| compound | case | method | remark | magnitude of the vacuum-level offset between the two faces [eV] |
|---|---|---|---|---|
| isolated slab with 8 metal-atom layers built from bulk P21/c ZrO$_2$ in the (011) orientation | with 3 × (O replaced by NH) on each face per 38 Å² cell | LDA on r2SCAN+rVV10 geometries | not checked against measurements; sensitive to the arrangement of H | 0.00 |